Calculated properties

compound  symmetry  case  theory  result  lab value
tetragonal AlLiTe$_{4}$Zn$_{2}$  I$\bar{4}$2m  -  G₀W₀@r²SCAN (with r²SCAN's spin-orbit coupling added)  computed G0W0+SOC direct band gap 2.75 eV; computed G₀W₀+SOC gap difference E$_{g}$(direct) − E$_{g}$(fundamental) 0.00 eV  -
triclinic InMg$_{11}$S$_{4}$Se$_{8}$  P1  -  HSEsol  computed E$_{g}$^SOC 1.27 eV; E$_{compound}$ − E$_{competing}$ phases 85 meV per atom  -
half-Heusler HfRhSb  F-43m  (100) surface  DFT-r2SCAN  surface energy γ 1.8 J/m^2  -
tetragonal Al$_{2}$GaInSb$_{4}$  I$\bar{4}$2m  (001) face  r²SCAN+rVV10  surface energy γ 0.9 J/m^2  -
CsFe14Co12Ga4  P4/mmm  -  DFT-r2SCAN  density 7.33 g/cm^3; E$_{compound}$ − E$_{competing}$ phases 78 meV per atom; crystal binding energy relative to isolated atoms 4.46 eV per atom; DOS(E$_{F}$) 0.56 per eV per atom  -
rock-salt CdS  Fm-3m  -  G0W0 with spin-orbit coupling  computed E$_{gap}$ 1.4 eV  CdS (wurtzite, zincblende): band gap 2.42 eV (300 K, direct)
monoclinic Ca$_{2}$InNb$_{3}$O$_{10}$  P2$_{1}$  -  DFT-r2SCAN  total magnetic moment per atom 0.0 μB/atom  -
monoclinic Bi$_{8}$Rh$_{5}$  C2/m  (100) face  r²SCAN+rVV10  work function φ 4.0 eV  -